Computed values

Compound  Case  Method  Remark  Shortest Cu-Cu bond distance [Å]  max. Cu-Cu bond distance [Å]  Substrate–adsorbate bond distance d(Cu–N) [Å]
pristine copper (111) substrate  surface Cu atom (bonded to 9 Cu, and to N of the adsorbate; 0.2 Å above the adsorbate-free surface's top heavy atom) beside reacted (3-dimethylaminopropyl)dimethylindium (split into C6H15InN (on Cu) and CH3 (on Cu)), 1.14 nm⁻² coverage  r2SCAN+rVV10  other products may be lower  2.51  2.68  2.22